rev-vdW-DF2 run on BBr* dissociation to B* and Br* on the W(110) surface finished: length of the breaking B-Br bond in the transition state = 2.32 Å, TS imaginary mode frequency with a frozen slab (absolute value) = 94 cm-1, net Bader charge of the adsorbate at the transition state = -0.94 e, ZPE(TS) − ZPE(reactant state) = -0.01 eV